{"compound": "breakdown of CH2CHCH2 already adsorbed on Co/Si-terminated CoSi(100) into CH2CH* and CH2*", "method": "harmonic transition-state theory on optB88-vdW//rev-vdW-DF2", "remark": "the same calculation in rev-vdW-DF2 missed its lab check on barriers; the barrier may be too low, as DFT didn't follow the whole path", "log10 of the rate constant of the forward reaction in s⁻¹ at 200 °C": 1.2, "log10 of the rate constant of the forward reaction in s⁻¹ at 300 °C": 3.3, "log10 of the rate constant of the forward reaction in s⁻¹ at 400 °C": 4.8, "log10 of the backward rate constant in site⁻¹ s⁻¹ at 300 °C and unit coverages": 6.2}
{"compound": "the gas-phase dissociation PdCp(allyl) → PdCp + allyl", "method": "B2GP-PLYP-D3(BJ)//ωB97X-D3(BJ)", "remark": "not checked against measurements; a structure keeps a stray imaginary mode", "BDE(0 K) [eV]": 3.35}
{"compound": "bare β-Si3N4(0001)", "system": "C atom (in C2H6N; bonded to 3 H and N; one of 2 alike) of the adsorbed product of the step SiMe3(NMe2) → SiMe3* + NMe2*, coverage 0.67 per nm²", "method": "r2SCAN ΔSCF on r2SCAN+rVV10 geometries", "remark": "not checked against measurements; the surface is metastable, as it has a lower form; the product may have lower forms", "binding-energy offset of the C 1s XPS peak from that of C bonded to 3 H and one N in gas-phase N-(trimethylsilyl)dimethylamine [eV]": -0.37, "initial-state C 1s binding-energy shift vs. C bound to 3 H and N in gas-phase (dimethylamino)trimethylsilane (DMATMS) [eV]": 0.75, "screening part of the carbon 1s core-level shift measured from C with 3 H and one N as bonded neighbours in SiMe3(NMe2) vapour [eV]": -1.12}
{"compound": "rock-salt tantalum(IV) carbide", "space_group": "Fm-3m, cubic", "system": "r2SCAN structure", "method": "PBEsol + Boltzmann transport with a constant mean free path", "remark": "the same calculation in r2SCAN missed its lab check", "295 K Hall concentration (unsigned, from the mean Hall coefficient) [×10²² cm⁻³]": 6.64, "Hall mobility at 295 K normalized to a 1 nm mean free path [cm²/(V s)]": 1.34}
{"compound": "aqueous-phase rupture of the Si–O linkage by the OH⁻ ion in hafnium silicate modeled as the cluster Si(OH)3-OHf(OH)3", "system": "3 further explicit waters, etchant at 1 mol/L, associative path", "method": "ωB97M-V/SMD//B3LYP-D4", "remark": "this method missed its lab check; includes the metal's uptake of water; the metal may hold too few waters; forms with a further bridge, which can be much lower, were left out", "product complex (PC) electronic energy relative to infinitely separated reactants [kJ mol⁻¹]": -161.0}
{"compound": "diamond cubic elemental silicon", "space_group": "Fd-3m, cubic", "system": "N on a lattice site (N_Si), in its lowest form at each charge", "method": "HSE06 hybrid DFT", "ΔV_rel (q = +1, EF = EV) [Å³]": -26.5, "relaxation volume for q = +1, EF at the CBM [Å³]": -29.3, "dΔE_f/dε for (001) in-plane biaxial strain (positive in tension), q = +1, εF = 0 at the VBM [meV/%]": 204, "dE^f/dε under [110] uniaxial tension, charge state +1, EF = EV [meV/%]": 95}
{"compound": "bare TiN(100) surface", "system": "bis(ethylcyclopentadienyl)ruthenium adsorbed on a full inhibitor layer of aniline (bound by aniline → C6H6N* + ½ H2; 4.5 per nm²), 1.78 nm² cell, gas at 10 Pa", "method": "transition-state theory on optB88-vdW//r2SCAN+rVV10", "remark": "not checked against measurements; with estimated vibrations", "log10(θ) at adsorption-desorption equilibrium for the intact molecule, 250 °C, reactions ignored": -8.4}
{"compound": "pristine Mo(110)", "system": "reaction MoO2Br2 → MoO2Br* + Br* at a full inhibitor layer of acetylacetone (enol) (bound by Hacac → C5H7O2* + ½ H2; 3.3 per nm²), 1.54 nm² cell", "method": "rev-vdW-DF2//r2SCAN+rVV10", "remark": "not checked against measurements; the inhibitors move aside, over an unknown barrier", "reaction energy with the products still adsorbed, referenced to the separated reactants [eV]": -0.95}